r2SCAN meta-GGA run on La2Zn4Ga3Si (No. 115) finished: G = 33.7 GPa, elastic modulus (E) = 88.6 GPa, Ranganathan–Ostoja-Starzewski anisotropy index = 0.42
r2SCAN meta-GGA run on collinsite (Ca2Mg(PO4)2·2H2O), temperature: 600 K finished: heat-capacity-weighted anharmonic phonon linewidth as a percentage of frequency = 5.5
r²SCAN with HSE06's shift run on amorphous As18Se44Te38 finished: calculated optical gap E_opt from Tauc extrapolation = 1.109 eV, refractive index at a wavelength of 1550 nm = 3.335
r²SCAN + spin-orbit coupling run on Sc2TaFe (P4mm) finished: orbital magnetic moment of tantalum with spins along c = -0.050 μ_B, orbital moment of Ta for a-axis magnetisation = -0.016 μ_B